| compound | space group | system | method | remark | result | expt. |
|---|---|---|---|---|---|---|
| TlInAsBr | No. 69 | - | DFT-LDA | - | mean density of states in a window of roughly ±0.2 eV centred on EF 0.252 states/eV per atom | - |
| Zr2VRu3Si3 | Amm2 | +1% biaxial strain in the (001) plane | DFT (PBE) | - | mean density of states in a window of roughly ±0.2 eV centred on EF 0.623 states/eV per atom; spin polarization around the Fermi energy 20.47 %; largest atomic spin magnetic moment 0.966 μB | - |
| Ge3Sn | No. 160 | uniaxial [11-20] strain of -1.5% | DFT (PBE) | - | mean density of states in a window of roughly ±0.2 eV centred on EF 0.074 states/eV per atom; strain energy 1.670 meV per atom; σ_uniaxial (tensile > 0) -1.286 GPa | - |
| RbYAl8 | No. 12 | lattice parameters set to KYAl8 values | r2SCAN meta-GGA | - | mean density of states in a window of roughly ±0.2 eV centred on EF 0.226 states/eV per atom | - |
| PbSb | No. 187 | - | DFT (PBE) | - | mean density of states in a window of roughly ±0.2 eV centred on EF 0.573 states/eV per atom; mean Fermi velocity ⟨vF⟩ 10.53 10⁵ m/s | - |
| Cd2InP | Cmcm | - | DFT (PBE) | - | mean density of states in a window of roughly ±0.2 eV centred on EF 0.241 states/eV per atom | - |
| TaRuAlCo | No. 47 | lattice parameters set to TaRuIrCo values | LDA (VWN) | - | mean density of states in a window of roughly ±0.2 eV centred on EF 0.918 states/eV per atom; mean Fermi velocity ⟨vF⟩ 3.051 10⁵ m/s; largest atomic spin magnetic moment 0.000 μB | - |
| NiCu | No. 129 | - | DFT (PBE) | - | mean density of states in a window of roughly ±0.2 eV centred on EF 1.085 states/eV per atom; mean Fermi velocity ⟨vF⟩ 2.594 10⁵ m/s; spin polarization around the Fermi energy -59.85 %; largest atomic spin magnetic moment 0.427 μB; direction-averaged Drude plasma frequency 5.467 eV; ωp (basal plane) 5.608 eV | - |
| MnRhCd2 | No. 225 | - | DFT (PBEsol) | - | mean density of states in a window of roughly ±0.2 eV centred on EF 0.558 states/eV per atom; mean Fermi velocity ⟨vF⟩ 4.706 10⁵ m/s; spin polarization around the Fermi energy -29.75 %; largest atomic spin magnetic moment 3.479 μB | - |
| MoReS4 | - | sheet, +1.6% biaxial strain in its plane | PW91+SOC | - | mean density of states in a window of roughly ±0.2 eV centred on EF 0.591 states/eV per atom | - |
| NiCuAl2 | No. 123 | - | DFT (PBE) | - | mean density of states in a window of roughly ±0.2 eV centred on EF 0.228 states/eV per atom; mean Fermi velocity ⟨vF⟩ 9.215 10⁵ m/s | - |
| ZrSeTe | - | two-dimensional structure | DFT (PBEsol) | - | mean density of states in a window of roughly ±0.2 eV centred on EF 0.272 states/eV per atom | - |
| Ta2CSi | No. 166 | - | DFT (PBEsol) | - | mean density of states in a window of roughly ±0.2 eV centred on EF 0.644 states/eV per atom; mean Fermi velocity ⟨vF⟩ 5.252 10⁵ m/s | - |
| ZnIn2 | No. 140 | - | DFT-LDA | - | mean density of states in a window of roughly ±0.2 eV centred on EF 0.358 states/eV per atom | - |
| RuSi2 | Fm-3m | - | WC | - | mean density of states in a window of roughly ±0.2 eV centred on EF 0.739 states/eV per atom; mean Fermi velocity ⟨vF⟩ 5.687 10⁵ m/s | - |
| W2Mo5 | No. 12 | at a pressure of 5 GPa | DFT (PBEsol) | - | mean density of states in a window of roughly ±0.2 eV centred on EF 0.560 states/eV per atom | - |
| AgSbPCl | No. 38 | at a pressure of 1.5 GPa | PBE+D3(BJ) | - | mean density of states in a window of roughly ±0.2 eV centred on EF 0.192 states/eV per atom | - |
| CoNiCu | P3m1 | +1.5% biaxial strain in the (10-10) plane | DFT (PBE) | - | mean density of states in a window of roughly ±0.2 eV centred on EF 1.023 states/eV per atom; mean Fermi velocity ⟨vF⟩ 3.123 10⁵ m/s; spin polarization around the Fermi energy -66.22 %; largest atomic spin magnetic moment 1.618 μB | - |
| Pb4C3Ge | No. 115 | -1% isotropic strain within the (001) plane | DFT (PBEsol) | - | mean density of states in a window of roughly ±0.2 eV centred on EF 0.178 states/eV per atom; mean in-plane stress (negative in compression) -0.944 GPa | - |
| NiRu | No. 123 | lattice parameters set to NiFe values | WC | - | mean density of states in a window of roughly ±0.2 eV centred on EF 1.140 states/eV per atom; mean Fermi velocity ⟨vF⟩ 4.265 10⁵ m/s; largest atomic spin magnetic moment 0.000 μB | - |
| 1T-platinum diselenide | - | - | LDA+SOC | - | mean density of states in a window of roughly ±0.2 eV centred on EF 0.259 states/eV per atom | - |
| β-titanium | - | - | DFT-LDA | - | mean density of states in a window of roughly ±0.2 eV centred on EF 2.008 states/eV per atom; mean Fermi velocity ⟨vF⟩ 3.265 10⁵ m/s | - |
| Ru2NiCu | No. 8 | lattice parameters set to Co2NiCu values | DFT (PBEsol) | - | mean density of states in a window of roughly ±0.2 eV centred on EF 0.930 states/eV per atom; mean Fermi velocity ⟨vF⟩ 2.952 10⁵ m/s | - |
| Ti5NiBSi2 | Amm2 | +2% biaxial strain in the (001) plane | DFT (PBEsol) | - | mean density of states in a window of roughly ±0.2 eV centred on EF 0.942 states/eV per atom; strain energy 9.459 meV per atom; mean in-plane stress (negative in compression) 5.540 GPa | - |
| inverse Heusler Mn2CoGe | - | - | SCAN | doubtful | mean density of states in a window of roughly ±0.2 eV centred on EF 0.438 states/eV per atom; mean Fermi velocity ⟨vF⟩ 2.837 10⁵ m/s; spin polarization around the Fermi energy 98.01 %; largest atomic spin magnetic moment 3.204 μB | - |
| PdPtSi2 | P21/m | - | DFT-LDA | - | mean density of states in a window of roughly ±0.2 eV centred on EF 0.267 states/eV per atom | - |
| elemental silver (Ag) | - | at a pressure of 4.5 GPa | LAK | - | mean density of states in a window of roughly ±0.2 eV centred on EF 0.267 states/eV per atom; mean Fermi velocity ⟨vF⟩ 14.53 10⁵ m/s; direction-averaged Drude plasma frequency 9.156 eV; orientationally averaged ρλ figure of merit 8.780 10⁻¹⁶ Ω m² | Ag (Fm-3m) at ambient pressure: plasma energy 9.2 eV (Drude plasma energy) |
| LiPdSi2 | No. 63 | lattice parameters set to LiNiSi2 values | DFT (PBEsol) | - | mean density of states in a window of roughly ±0.2 eV centred on EF 0.354 states/eV per atom | - |
| PdNiSi | No. 189 | -1% isotropic strain within the (11-20) plane | rVV10 | - | mean density of states in a window of roughly ±0.2 eV centred on EF 0.237 states/eV per atom | - |
| Ni2SeTe | - | two-dimensional structure | DFT (PBEsol) | - | mean density of states in a window of roughly ±0.2 eV centred on EF 1.387 states/eV per atom | - |
| Sr2MnVO6 | No. 123 | - | DFT (PBEsol) | - | mean density of states in a window of roughly ±0.2 eV centred on EF 0.205 states/eV per atom; spin polarization around the Fermi energy -25.15 %; largest atomic spin magnetic moment 2.687 μB | - |
| CoAg | No. 187 | uniaxial [11-20] strain of -1.2% | DFT (PBEsol) | - | mean density of states in a window of roughly ±0.2 eV centred on EF 1.147 states/eV per atom; mean Fermi velocity ⟨vF⟩ 2.942 10⁵ m/s; spin polarization around the Fermi energy -73.61 %; largest atomic spin magnetic moment 1.758 μB | - |